Calculated properties

compound & symmetry & case & method & E$_{surf}$ [J/m2] \\
\hline
KAsF$_6$ (potassium hexafluoroarsenate) & #12 & (010) slab, d$_{slab}$ = 7.7 Å & PET-MAD-S 1.6 (machine-learned potential) & 0.1 \\
LaRhSn3 & I4mm & (100) surface, 9.5 Å film & PBEsol & 0.9 \\